Calculated properties

At the HSE06 level, Ru substituting for Zn in ZnAl2O4 spinel (Fd-3m) (1 in 4) shows an a of 8.153 Å, an avg. dopant–NN distance (4 neighbors) of 2.066 Å and a relative change in volume per atom of 2.725 %.
According to PBEsol, Rh substituting for Co in CoSn2 (I4/mcm) (1 in 8) has a D(E) averaged from about 0.4 eV below to about 0.4 eV above E$_{F}$ of 0.521 states/eV per atom.
At the PBEsol level, the (010) facet of calcium manganese phosphide (Ca$_{5}$MnP$_{4}$) (Cm) (4.0-Å-thick slab) (remark: not the ground state) shows a magnetization M of 0.50 Bohr magnetons per atom.
At the HSE06 level, a neutral Ta vacancy in Ta3Pd (Pm-3n) (32-atom cell) shows a D(E) averaged from about 0.4 eV below to about 0.4 eV above E$_{F}$ of 0.602 states/eV per atom.
At the HSE06 level, the neutral Al vacancy (site 2 of 3) in W-Al compound WAl$_{3}$ (Pmm2) (supercell of 32 atoms) shows a D(E) averaged from about 0.4 eV below to about 0.4 eV above E$_{F}$ of 0.257 states/eV per atom.
According to SevenNet-l3i5 (machine-learned potential), yttrium telluride (Y$_{2}$Te$_{3}$) (Fddd) has an average volume per atom of 35.7 Å³/atom.
According to HSE06, the (100) surface of AgInS2 (Pmn21) (6.2 Å film) has an electron affinity (EA) of 4.13 eV.
At the PBEsol level, the (10$\bar{1}$0) facet of hafnium zirconium molybdenum nitride (Hf$_{2}$ZrMo$_{3}$N$_{6}$) (P$\bar{6}$2m) (8.8-Å-thick slab) shows a D(E) averaged from about 0.2 eV below to about 0.2 eV above E$_{F}$ of 0.453 states/eV per atom.